First-principles data

- amorphous Ga-Zn-O with Ga:Zn = 2:1, O atom (bonded to 2 Ga and 1 Zn; 3.92 Å from the defect) at interstitial H (charge +1; as a hydroxyl; nearest metals Zn at 2.4 Å, Zn at 2.5 Å, Ga at 2.6 Å, Zn at 2.7 Å and Ga at 3.0 Å): r²SCAN (remark: such values missed their lab check; a learned potential made the glass; includes a lasting rearrangement of the glass) ¹⁷O quadrupolar coupling constant C_Q 5.51 MHz, electric-field-gradient (EFG) asymmetry η 0.12